DFT results

tetragonal Co4Nb3V [#139]
functional: DFT (PBEsol)
volume per atom: 13 Å³ per atom

Zr3PtSe8 [P-3m1]
functional: r²SCAN+D3(BJ)
volume per atom: 24 Å³ per atom